DFT results

formula; symmetry; case; method; remark; result
Ti2N; P42/mnm; Sb on Ti's site, rich limits set by the pure elements or spontaneous vacancies, ignoring other compounds; RPBE on r²SCAN geometries; "not checked against measurements; may not be converged with the cell's size"; "defect formation energy of dissolved Sb, Ti-rich chemical potentials, bulk Sb reference 4.24 eV; defect formation energy of dissolved Sb, N-rich chemical potentials, bulk Sb reference 2.46 eV"
MoP; No. 187; F at a vacancy trap on the Mo sublattice, F coordinated by 2 Mo and 4 P, vacancy formation energy included, F referenced to F2 gas and removed Mo to elemental Mo; r²SCAN; not checked against measurements; "solution energy without ZPE correction 0.92 eV; ZPE-corrected solution energy 0.95 eV"
ZrN; No. 225; bismuth substitutional on nitrogen, chemical potentials bounded by the elemental phases or spontaneous vacancy formation, competing compounds not considered; RPBE on r²SCAN geometries; not checked against measurements; "defect formation energy of dissolved Bi, Zr-rich chemical potentials, bulk Bi reference 7.87 eV; defect formation energy of dissolved Bi, N-rich chemical potentials, bulk Bi reference 9.84 eV"
Ga_i in amorphous HfO2; -; defect charge 0, energetically preferred site of each cell, arithmetic mean over cells; r²SCAN; "not checked against measurements; a learned potential made the glass; charge or spin leaves the guest in some cells; the glass settled further in some cells"; "incorporation energy with respect to bulk Ga 2.14 eV; dissolution energy with respect to a free Ga atom -0.70 eV"
NbSi2; No. 180; P at a vacancy trap on the Si sublattice, P coordinated by 5 Nb and 7 Si, vacancy formation energy included, P referenced to P2 gas and removed Si to elemental Si; r²SCAN; not checked against measurements; "solution energy without ZPE correction -1.09 eV; ZPE-corrected solution energy -1.07 eV"
W_i in amorphous Si4O5N2; -; charge state +3, E_F at midgap, averaged over the lowest-energy site of each cell; HSE06 on r²SCAN geometries; "not checked against measurements; a learned potential made the glass"; dissolution energy with respect to a free W atom 0.28 eV
NbC; Fm-3m; Bi on C's site; PBEsol on r²SCAN geometries; "not checked against measurements; the ideal crystal is unstable in this method"; heat of solution of bismuth (references: bulk Bi, diamond-phase carbon) 8.71 eV
Al2Pt; No. 225; interstitial chlorine, most stable site, Cl replaces Pt and kicks it off its lattice site, Cl bonded to 8 Al, displaced Pt off-lattice, Cl from HCl releasing H2; PBEsol on rescaled r²SCAN geometries; "not checked against measurements; the lowest interstitial has a host atom off its site, which may take a high barrier to reach; in the undisturbed crystal it would dissolve less, bind to vacancies much more strongly and perhaps move faster"; "solution energy without ZPE correction 1.21 eV; energy of dissolution (r2SCAN ZPVE included) 1.19 eV"
ZrSi2; No. 63; iridium substitutional on silicon, lowest-energy inequivalent site; r²SCAN; not checked against measurements; heat of solution of iridium (references: bulk Ir and bulk Si) -0.27 eV
AlOs; No. 221; copper substitutional on aluminum; r²SCAN; not checked against measurements; heat of solution of copper (references: bulk Cu and bulk Al) 2.17 eV
one Au interstitial in FSG (SiOF) with 7% F; -; charge state +2, E_F at midgap, averaged over the lowest-energy site of each cell; r²SCAN; "not checked against measurements; the glass is a bond-switching model"; "incorporation energy with respect to bulk Au 7.27 eV; dissolution energy with respect to a free Au atom 3.85 eV"
Ti5Si3; P63/mcm; Rh on Ti's site, the lowest of the inequivalent sites; RPBE on r²SCAN geometries; not checked against measurements; heat of solution of rhodium (references: bulk Rh and bulk Ti) 0.01 eV